With r2SCAN+rVV10, we obtain for Pm-3m VRh3(111) on Fm-3m Rh(111) an interface separation energy of 5.42 J m⁻², a shortest distance across the interface of 2.60 angstrom and a work function difference (film minus the substrate) of -0.103 eV.
Calculations on Fd-3m La2Hf2O7(110) on F-43m ScPdSb(110) with r2SCAN+rVV10 yield an interface separation energy of 0.971 J m⁻², a shortest distance across the interface of 1.89 angstrom and an interface dipole of -1.15 eV.